Simulation summary

When tetragonal Bi<sub>2</sub>Pd is calculated with r2SCAN+rVV10, the bulk modulus is 62 GPa.

We ran r2SCAN on Sc2Os3Al (P63/mmc) and found that its bulk modulus is 204 GPa.

When InHgPSe (R3m) is calculated with r2SCAN+rVV10, the bulk modulus is 62 GPa.

We ran r2SCAN+U on Ti<sub>4</sub>BiLu<sub>3</sub>O<sub>14</sub> (R-3m) and found that its bulk modulus is 204 GPa.